First-principles data

hexagonal 2H-MoTe2 (P63/mmc) with Te sites 1% occupied by F (2.6×10²⁰ dopants/cm³), bulk van der Waals crystal, ordered neutral dopants, lattice fixed at undoped-host r2SCAN+rVV10 values, m (Cs) site, without spin-orbit coupling
functional: r2SCAN on r2SCAN+rVV10 geometries
remark: not checked against measurements; another form is close in energy, and other methods may prefer it
fluorine character of the conduction band edge: 0.3 %
spin splitting at the bottom of the conduction band (E_minority − E_majority): -0.001 eV